| crystal | symmetry | case | theory | remark | result |
|---|---|---|---|---|---|
| Nb2WGe6 | C222 | - | PET-OMAD-S (machine-learned potential) | - | cell volume per atom 16 A^3/atom |
| AgCsSe₄ (010) | P2₁2₁2₁ | 8.9 Å thin film | MVS | doubtful: the cell's symmetry or starting geometry may have kept it from a lower structure | IP 4.5 eV |
| Mo₂W₂Ta (0001) | R3̄m | 4.6 Å thin film | DFT (PBEsol) | - | calculated band gap 0.0 eV |
| A15 Cr₃Ge | - | Pd substitutional on Ge, x_Pd = 25% | r2SCAN meta-GGA | - | electronic density of states near the Fermi level (within about 0.4 eV) 0.782 states/eV per atom |
| Fe7Co | P-6m2 | (11-20) surface, 6.1 Å film | DFT (PBEsol) | doubtful | mean NN distance 2.346 Å; vertical distance between the film's topmost and bottommost nuclei 4.937 Å; shortest interatomic distance 2.320 Å |
| NaHS | R3m | (11-20) surface, 11.1 Å film | HSE06 hybrid DFT | - | surface energy 0.2 J/m² |
| AgRaPoF (101) | P4/nmm | 8.4 Å thin film | r2SCAN meta-GGA | - | calculated band gap 0.8 eV |
| GaAuZr (110) | Pnma | 3.4 Å thin film | HSE06 hybrid DFT | - | electron work function 4.0 eV |
| Cr2Rh3Zn | P4/mmm | (101) surface, 8.5 Å film | DFT (PBEsol) | - | surface energy 2.5 J/m² |
| AuPt₂Te₃ | P3̄m1 | - | PET-MAD-S 1.6 (machine-learned potential) | - | lowest zone-center optical phonon frequency (negative if imaginary) 44.69 cm⁻¹ |
| SrMgPd2 | R-3m | - | r2SCAN meta-GGA | - | electronic density of states near the Fermi level (within about 0.2 eV) 0.384 states/eV per atom; Fermi-surface average of vF 6.377 10⁵ m/s |
| ordered In₀.₅Ga₀.₅As | Pmm2 | - | rVV10 | - | calculated E_gap (HOMO-LUMO) 0.000 eV |
| NiCdF₄ (100) | Cmmm | 10.4 Å thin film | HSE06 hybrid DFT | - | net magnetic moment μ 0.3 Bohr magnetons per atom |
| RuTa | Cmmm | - | HSEsol | - | calculated band gap 0.0 eV |
| Ta2MoCo9 | P-3m1 | (0001) surface, 12.4 Å film | DFT (PBEsol) | - | electron work function 5.1 eV |
| Cu₃Pt₂Mo₃ | P4̄m2 | - | HSE06 hybrid DFT | - | electronic density of states near the Fermi level (within about 0.4 eV) 0.423 states/eV per atom |
| IrLi₂Si₃ (101̄0) | P6₃/mmc | 4.3 Å thin film | vdW-DF2 | doubtful: it includes the strain energy of another functional's geometry | surface energy 0.7 J/m² |
| ordered Si₀.₁₂₅Ge₀.₈₇₅N₂ | R3̄ | - | MS1 | - | calculated band gap 3.2 eV |
| Al₇Cu₂Ca₃ | C2/m | Ag substitutional on Cu, on 1 of 6 sublattice sites | DFT-LDA | - | electronic density of states near the Fermi level (within about 0.4 eV) 0.388 states/eV per atom |
| Ni₅Rh₂Ir | I4/mmm | neutral Ir monovacancy, 32-atom host supercell | PBEsol+DMFT | - | largest persistent d-electron local moment in the paramagnet 0.362 Bohr magnetons; largest instantaneous d-shell magnetic moment 1.251 Bohr magnetons |
| Sn₃CuPd₄Sr₂ | P4̄m2 | - | HSE06 hybrid DFT | - | electronic density of states near the Fermi level (within about 0.4 eV) 0.431 states/eV per atom |
| PdTi₁₀Sb₅ | C2 | - | r2SCAN+SOC | - | electronic density of states near the Fermi level (within about 0.4 eV) 0.857 states/eV per atom |
| beta1-Ni₃Si | - | In substitutional on Ni, on 1 of 24 sublattice sites | r2SCAN meta-GGA | - | substitutional energy 2.1 eV |
| Cr₂Se₂ClI | Pmm2 | two-dimensional (2D) nanosheet, 1L | HSE06 hybrid DFT | doubtful | IP 6.7 eV |